Computed values

Crystal, System, Theory, Remark, Result
*Mo(NH3)(CO)2 → *Mo(NH3)(CO) + *CO on β-Mo2N(001) (Mo/N-terminated), -, harmonic transition-state theory on rev-vdW-DF2, "this method missed its lab check on barriers; the surface itself rearranges; no saddle, as the path falls straight to the products", log10(kf/s⁻¹) at 200 °C 3.0; log10(kf/s⁻¹) at 300 °C 4.8; log10(kf/s⁻¹) at 400 °C 6.1
the reaction CH3OH* → CH2OH* + H* on Rh(211), -, harmonic transition-state theory on RPBE//rev-vdW-DF2, -, log10(kf/s⁻¹) at 200 °C 6.0; log10(kf/s⁻¹) at 300 °C 7.0; log10(kf/s⁻¹) at 400 °C 7.6; log10 of the backward rate constant in site⁻¹ s⁻¹ at 300 °C and unit coverages 5.4; log10 of the reaction probability per incident gas molecule at 300 °C -7.6
elementary step CO2* → CO* + O* on C-covered Ir(111) with 3.9 preadsorbed C atoms per nm², 1.03 nm² cell, harmonic transition-state theory on optB88-vdW//rev-vdW-DF2, the same calculation in rev-vdW-DF2 missed its lab check on clean surfaces' barriers; the search may have missed a lower arrangement of the layer, "log10(kf/s⁻¹) at 200 °C 0.1; log10(kf/s⁻¹) at 300 °C 2.0; log10(kf/s⁻¹) at 400 °C 3.2; log10 of the backward rate constant in site⁻¹ s⁻¹ at 300 °C and unit coverages 2.7; log10(reaction probability per collision from the gas) at 300 °C, site blocking by the layer ignored -9.9"
elementary step Ta(NH)I2* → TaNI2* + H* on the N-terminated (10-11) surface of ε-phase TaN, -, harmonic transition-state theory on optB88-vdW//rev-vdW-DF2, the same calculation in rev-vdW-DF2 missed its lab check on barriers, log10(kf/s⁻¹) at 200 °C 2.8; log10(kf/s⁻¹) at 300 °C 4.5; log10(kf/s⁻¹) at 400 °C 5.8; log10 of the backward rate constant in site⁻¹ s⁻¹ at 300 °C and unit coverages -2.0
CH3C(CH)CC(CH)CH3* + O* → CH3C(C)CC(CH)CH3* + OH* on Ru(10-11), -, harmonic transition-state theory on optB88-vdW//rev-vdW-DF2, "the same calculation in rev-vdW-DF2 missed its lab check on barriers; close to its periodic image, so may depend on the cell's size", "common logarithm of the rate constant of the forward reaction in s⁻¹ per site, at 200 °C and unit coverages 0.7; common logarithm of the rate constant of the forward reaction in s⁻¹ per site, at 300 °C and unit coverages 3.0; common logarithm of the rate constant of the forward reaction in s⁻¹ per site, at 400 °C and unit coverages 4.6; log10 of the backward rate constant in site⁻¹ s⁻¹ at 300 °C and unit coverages 5.1"
breakdown of Mo(CO)6 already adsorbed on molybdenum (111) into Mo(CO)5* and CO*, -, harmonic transition-state theory on r²SCAN+rVV10//rev-vdW-DF2, the same calculation in rev-vdW-DF2 missed its lab check on barriers, log10(kf/s⁻¹) at 200 °C 11.8; log10(kf/s⁻¹) at 300 °C 12.0; log10(kf/s⁻¹) at 400 °C 12.1; log10 of the backward rate constant in site⁻¹ s⁻¹ at 300 °C and unit coverages 1.0; log10 of the reaction probability per incident gas molecule at 300 °C 0.0
the reaction Ti(CH3)2Cp2* + H* → Ti(CH3)Cp2* + CH4* on Si-terminated C54-TiSi2(111), -, harmonic transition-state theory on r²SCAN+rVV10//rev-vdW-DF2, the same calculation in rev-vdW-DF2 missed its lab check on barriers, "common logarithm of the rate constant of the forward reaction in s⁻¹ per site, at 200 °C and unit coverages 2.4; common logarithm of the rate constant of the forward reaction in s⁻¹ per site, at 300 °C and unit coverages 4.2; common logarithm of the rate constant of the forward reaction in s⁻¹ per site, at 400 °C and unit coverages 5.4; log10 of the backward rate constant in site⁻¹ s⁻¹ at 300 °C and unit coverages -5.9"
elementary step Ti(HF)(NH)F2* → Ti(NH)F2* + HF* on TiN(100) with mixed N/Ti termination, -, harmonic transition-state theory on RPBE//rev-vdW-DF2, "freeing the products takes more than this barrier; no saddle, as the path falls straight to the products; a reactant or product has no intact minimum", log10(kf/s⁻¹) at 200 °C 13.0; log10(kf/s⁻¹) at 300 °C 13.1; log10(kf/s⁻¹) at 400 °C 13.1
surface decomposition of COOH* to CO2* + H* on the Si termination of Mo3Si(110), -, harmonic transition-state theory on RPBE//rev-vdW-DF2, -, log10(kf/s⁻¹) at 200 °C 2.3; log10(kf/s⁻¹) at 300 °C 4.1; log10(kf/s⁻¹) at 400 °C 5.3; log10 of the backward rate constant in site⁻¹ s⁻¹ at 300 °C and unit coverages 6.6
reaction Ti(N(CH3)2)2(C2H5)Cl* + H* → Ti(N(CH3)2)2Cl* + C2H6* on Al-terminated γ-TiAl(110), -, harmonic transition-state theory on RPBE//rev-vdW-DF2, -, "common logarithm of the rate constant of the forward reaction in s⁻¹ per site, at 200 °C and unit coverages 4.3; common logarithm of the rate constant of the forward reaction in s⁻¹ per site, at 300 °C and unit coverages 6.0; common logarithm of the rate constant of the forward reaction in s⁻¹ per site, at 400 °C and unit coverages 7.2; log10 of the backward rate constant in site⁻¹ s⁻¹ at 300 °C and unit coverages -6.3"
MoF5* → MoF4* + F* on the Si-terminated (10-11) surface of hexagonal MoSi2, -, harmonic transition-state theory on optB88-vdW//rev-vdW-DF2, the same calculation in rev-vdW-DF2 missed its lab check on barriers; the surface itself rearranges; it probably has a faster way to split; further bonds break past the saddle, log10(kf/s⁻¹) at 200 °C 11.1; log10(kf/s⁻¹) at 300 °C 11.4; log10(kf/s⁻¹) at 400 °C 11.6; log10 of the backward rate constant in site⁻¹ s⁻¹ at 300 °C and unit coverages 6.3; log10 of the reaction probability per incident gas molecule at 300 °C 0.0
surface decomposition of CHNH2* to CNH2* + H* on the Al termination of RuAl(100), -, harmonic transition-state theory on r²SCAN+rVV10//rev-vdW-DF2, the same calculation in rev-vdW-DF2 missed its lab check on barriers, log10(kf/s⁻¹) at 200 °C 1.9; log10(kf/s⁻¹) at 300 °C 3.9; log10(kf/s⁻¹) at 400 °C 5.3; log10 of the backward rate constant in site⁻¹ s⁻¹ at 300 °C and unit coverages 10.2
decomposition of chemisorbed or physisorbed CH3I to surface-bound CH3 and I on Co/Si-terminated CoSi(100), -, harmonic transition-state theory on rev-vdW-DF2, this method missed its lab check on barriers, log10(kf/s⁻¹) at 200 °C 7.4; log10(kf/s⁻¹) at 300 °C 8.2; log10(kf/s⁻¹) at 400 °C 8.8; log10 of the backward rate constant in site⁻¹ s⁻¹ at 300 °C and unit coverages -0.3; log10 of the reaction probability per incident gas molecule at 300 °C 0.0
decomposition of surface-bound SiH3 to SiH2* and H* on Ru/Si-terminated CsCl-type RuSi (110), -, harmonic transition-state theory on optB88-vdW//rev-vdW-DF2, the same calculation in rev-vdW-DF2 missed its lab check on barriers, log10(kf/s⁻¹) at 200 °C 7.5; log10(kf/s⁻¹) at 300 °C 8.6; log10(kf/s⁻¹) at 400 °C 9.4; log10 of the backward rate constant in site⁻¹ s⁻¹ at 300 °C and unit coverages 10.4
the reaction W(Cp)* → W(cyclo[CCHCHCHCH])* + H* on W(110), -, harmonic transition-state theory on RPBE//rev-vdW-DF2, -, log10(kf/s⁻¹) at 200 °C 4.0; log10(kf/s⁻¹) at 300 °C 5.5; log10(kf/s⁻¹) at 400 °C 6.5; log10 of the backward rate constant in site⁻¹ s⁻¹ at 300 °C and unit coverages 7.5
breakdown of SiI(CH3)3 already adsorbed on copper (111) into SiI(CH3)2* and CH3*, -, harmonic transition-state theory on rev-vdW-DF2, "this method missed its lab check on barriers; only an estimate, as no saddle converged", log10(kf/s⁻¹) at 200 °C 0.8; log10(kf/s⁻¹) at 300 °C 2.7; log10(kf/s⁻¹) at 400 °C 4.0; log10 of the reaction probability per incident gas molecule at 300 °C -7.9
IrCl(CO)2* decomposition to IrCl(CO)* + CO* on an Si-terminated IrSi(011) slab with axes labelled so that b < a < c, -, harmonic transition-state theory on optB88-vdW//rev-vdW-DF2, the same calculation in rev-vdW-DF2 missed its lab check on barriers, log10(kf/s⁻¹) at 200 °C 5.9; log10(kf/s⁻¹) at 300 °C 6.9; log10(kf/s⁻¹) at 400 °C 7.7; log10 of the backward rate constant in site⁻¹ s⁻¹ at 300 °C and unit coverages 7.8
the reaction Co(iPr-amd)2* → Co(iPr-amd)* + iPr-amd* on Co(0001), "iPr-amd: N,N'-diisopropylacetamidinate", harmonic transition-state theory on RPBE//rev-vdW-DF2, "may be bound too weakly, as this method favours another spin; DFT didn't follow the whole path; the reactant is unbound in this method, so this means little", log10(kf/s⁻¹) at 200 °C 1.7; log10(kf/s⁻¹) at 300 °C 3.6; log10(kf/s⁻¹) at 400 °C 4.9
C2H5(ads) → C2H4(ads) + H(ads) on Ni-terminated δ-Ni2Si(100) (axes b < a < c), -, harmonic transition-state theory on RPBE//rev-vdW-DF2, -, log10(kf/s⁻¹) at 200 °C 11.6; log10(kf/s⁻¹) at 300 °C 11.9; log10(kf/s⁻¹) at 400 °C 12.1; log10 of the backward rate constant in site⁻¹ s⁻¹ at 300 °C and unit coverages 8.8
decomposition of chemisorbed or physisorbed CH3N to surface-bound CH2N and H on Al/Co-terminated CoAl(110), -, harmonic transition-state theory on rev-vdW-DF2, this method missed its lab check on barriers, log10(kf/s⁻¹) at 200 °C 9.7; log10(kf/s⁻¹) at 300 °C 10.2; log10(kf/s⁻¹) at 400 °C 10.6; log10 of the backward rate constant in site⁻¹ s⁻¹ at 300 °C and unit coverages 5.4
the reaction CHOH* → CH* + OH* on Al-terminated Al3Ti(110), -, harmonic transition-state theory on optB88-vdW//rev-vdW-DF2, the same calculation in rev-vdW-DF2 missed its lab check on barriers, log10(kf/s⁻¹) at 200 °C 13.0; log10(kf/s⁻¹) at 300 °C 13.0; log10(kf/s⁻¹) at 400 °C 13.0; log10 of the backward rate constant in site⁻¹ s⁻¹ at 300 °C and unit coverages -4.1
reaction Al(C2H5)(hfac)* → Al(C2H5)* + hfac* on Al-terminated θ-CuAl2(001), hfac: hexafluoroacetylacetonate, harmonic transition-state theory on r²SCAN+rVV10//rev-vdW-DF2, the same calculation in rev-vdW-DF2 missed its lab check on barriers; no saddle was found on the path, log10(kf/s⁻¹) at 200 °C 1.3; log10(kf/s⁻¹) at 300 °C 3.6; log10(kf/s⁻¹) at 400 °C 5.3
AlH2(N(CH3)2)* decomposition to AlH2* and N(CH3)2* on the aluminum-terminated (110) surface of Al3Ta, -, harmonic transition-state theory on r²SCAN+rVV10//rev-vdW-DF2, the same calculation in rev-vdW-DF2 missed its lab check on barriers, log10(kf/s⁻¹) at 200 °C 2.2; log10(kf/s⁻¹) at 300 °C 4.2; log10(kf/s⁻¹) at 400 °C 5.6; log10 of the backward rate constant in site⁻¹ s⁻¹ at 300 °C and unit coverages 9.1; log10 of the reaction probability per incident gas molecule at 300 °C 0.0
SiICH3* dissociation to CH3* + SiI* on Si-terminated WSi2(112) (tetragonal phase), -, harmonic transition-state theory on rev-vdW-DF2, this method missed its lab check on barriers; the surface itself rearranges; a much lower path may exist, log10(kf/s⁻¹) at 200 °C -0.2; log10(kf/s⁻¹) at 300 °C 2.0; log10(kf/s⁻¹) at 400 °C 3.6; log10 of the backward rate constant in site⁻¹ s⁻¹ at 300 °C and unit coverages 0.4
the reaction Al(CH3)2* → Al(CH3)* + CH3* on Al/Ni-terminated NiAl(110) precovered with 6.4 CH per nm², 0.94 nm² cell, harmonic transition-state theory on rev-vdW-DF2, this method missed its lab check on clean surfaces' barriers; the layer has a lower arrangement that the search missed, log10(kf/s⁻¹) at 200 °C 7.3; log10(kf/s⁻¹) at 300 °C 8.2; log10(kf/s⁻¹) at 400 °C 8.8
scission of surface-bound CNH2 into surface-bound NH2 and a carbon adatom on the Si termination of CoSi2(111), -, harmonic transition-state theory on optB88-vdW//rev-vdW-DF2, the same calculation in rev-vdW-DF2 missed its lab check on barriers, log10(kf/s⁻¹) at 200 °C -2.4; log10(kf/s⁻¹) at 300 °C 0.3; log10(kf/s⁻¹) at 400 °C 2.2
reaction SiI3CH2CHCH2(a) → SiI2CH2CHCH2(a) + I(a) on RhSi(011) in the MnP structure with Si termination (axes b < a < c), -, harmonic transition-state theory on RPBE//rev-vdW-DF2, -, log10(kf/s⁻¹) at 200 °C 0.2; log10(kf/s⁻¹) at 300 °C 2.4; log10(kf/s⁻¹) at 400 °C 4.0; log10 of the backward rate constant in site⁻¹ s⁻¹ at 300 °C and unit coverages -6.8; log10 of the reaction probability per incident gas molecule at 300 °C -17.9
decomposition of surface-bound C2H6 to 2 surface-bound CH3 fragments on hafnium/nitrogen-terminated HfN(100), -, harmonic transition-state theory on RPBE//rev-vdW-DF2, "the program warned about an electronic state; the reactant is unbound in this method, so this means little", log10(kf/s⁻¹) at 200 °C -13.1; log10(kf/s⁻¹) at 300 °C -8.7; log10(kf/s⁻¹) at 400 °C -5.6